Calculated properties

compound, symmetry, system, functional, result
rhombohedral Ba2IrCu, R3m, -, GGA-PBEsol, electronic DOS in a window of about ±0.4 eV centered on the Fermi energy 0.644 states/eV per atom
CoPdAs6, C2/m, "P substituting for As (site 3 of 4), 1 in 24", GGA-PBEsol, electronic DOS in a window of about ±0.4 eV centered on the Fermi energy 0.383 states/eV per atom
SrCa3Zn, Cm, "neutral Sr interstitial, 30-atom cell", r²SCAN, electronic DOS in a window of about ±0.4 eV centered on the Fermi energy 1.036 states/eV per atom
TiRh7, Fm-3m, "Zr substituting for Ti, 1 in 4", r²SCAN-L, electronic DOS in a window of about ±0.4 eV centered on the Fermi energy 1.024 states/eV per atom
orthorhombic Y4AlS3, Cmmm, "point defect V(Y)^0 (next to 2 Al and 4 S), 32 atoms/cell", r²SCAN+SOC, electronic DOS in a window of about ±0.4 eV centered on the Fermi energy 0.343 states/eV per atom
RuPtO4, I41md, -, r²SCAN, electronic DOS in a window of about ±0.4 eV centered on the Fermi energy 0.429 states/eV per atom
tetragonal Ca2Pt3AuGe4, P-4m2, "point defect V(Ge)^0 (site 2 of 3), 30 atoms/cell", GGA-PBEsol, electronic DOS in a window of about ±0.4 eV centered on the Fermi energy 0.438 states/eV per atom
AuSn3, C2, -, GAM, electronic DOS in a window of about ±0.4 eV centered on the Fermi energy 0.444 states/eV per atom
tetragonal MnPtCu2, I4/mmm, "point defect Ga(Cu), x_Ga = 10%", HSE, electronic DOS in a window of about ±0.4 eV centered on the Fermi energy 0.260 states/eV per atom; spin polarization around the Fermi energy -14.18 %; M_tot per cell 22.35 Bohr magnetons; max. atomic spin moment ms 4.367 Bohr magnetons
monoclinic NbPtS2Se2, Cm, -, HSE06+D3(BJ), electronic DOS in a window of about ±0.4 eV centered on the Fermi energy 0.372 states/eV per atom
PtTa2Se6, -, two-dimensional (2D) nanosheet, BEEF-vdW, electronic DOS in a window of about ±0.4 eV centered on the Fermi energy 0.175 states/eV per atom
monoclinic Ti5Te8, C2/m, "point defect V(Ti)^0 (8-fold site), 26 atoms/cell", HSE, electronic DOS in a window of about ±0.4 eV centered on the Fermi energy 0.467 states/eV per atom
AlB2-type ZrB2, P6/mmm, "Pb substituting for Zr, 1 in 8", GGA-PBEsol, electronic DOS in a window of about ±0.4 eV centered on the Fermi energy 0.153 states/eV per atom
hexagonal niobium disilicide, -, -, DFT-LDA, electronic DOS in a window of about ±0.4 eV centered on the Fermi energy 0.324 states/eV per atom
orthorhombic Hf3Zr2TiGe3, Amm2, -, SG4, electronic DOS in a window of about ±0.4 eV centered on the Fermi energy 0.652 states/eV per atom
tetragonal Pd14AuBi, P4/mmm, "point defect Bi(Pd)^0 (site 5 of 5), 32 atoms/cell", N12, electronic DOS in a window of about ±0.4 eV centered on the Fermi energy 1.194 states/eV per atom